Calculated properties

| compound | system | theory | remark | Bader charge of the attacked Te [e] | Bader charge of the leaving O [e] | Bader charge of the molecule's N [e] | Bader charge of the transferred H [e] |
|---|---|---|---|---|---|---|---|
| amorphous TeO2 | reaction Te-O + NH3 → Te-NH2 + H-O of one molecule with one Te-O bond, at one 2.12 Å bond picked for a low product, with the attacked Te bonded to 4 O, and the leaving O to 2 Te at an angle of 141° to the bond, with the molecule beside it, before it reacts | r²SCAN+rVV10 | a learned potential made the glass; other bonds change too | 2.37 | -1.16 | -1.27 | 0.42 |